DFT results

[PBEsol] Mg₅HgO₆ (#12): hole effective mass mh* harmonically averaged over directions = 1.143 m_e
[SOGGA] Na2CdGeSe3Te (Cm): hole effective mass mh* harmonically averaged over directions = 0.758 m_e
[GLLB-SC] Sr₂TaNO₃ (#71) (remark: doubtful): hole effective mass mh* harmonically averaged over directions = 0.425 m_e
[r2SCAN-L] CsSiN (#129): hole effective mass mh* harmonically averaged over directions = 2.278 m_e
[r2SCAN+D4] C₁₈H₄Cl₄As₄S₄ (#2), uniaxial [001] strain of +3%, laterally clamped (remark: doubtful): hole effective mass mh* harmonically averaged over directions = 3.064 m_e
[PBEsol] ordered Rb₀.₅K₀.₅P₃ (#125) (remark: doubtful): hole effective mass mh* harmonically averaged over directions = 0.439 m_e
[PBEsol] LiAuH2S2 (Pm): hole effective mass mh* harmonically averaged over directions = 0.322 m_e
[PBEsol] WO₃ (#113), biaxial ε∥ = +1.5%, (110) plane (remark: doubtful): hole effective mass mh* harmonically averaged over directions = 1.664 m_e
[GLLB-SC] C₁₆H₄F₆P₂Se₂ (#2): hole effective mass mh* harmonically averaged over directions = 2.767 m_e
[r2SCAN+D3(BJ)] bcc Ar (remark: doubtful): hole effective mass mh* harmonically averaged over directions = 2.877 m_e
[r2SCAN+D3(BJ)] CO₂-III (#64), pressure: 0.5 GPa: hole effective mass mh* harmonically averaged over directions = 2.657 m_e
[PBEsol] CsCuC₂ (#123) (remark: doubtful): hole effective mass mh* harmonically averaged over directions = 0.778 m_e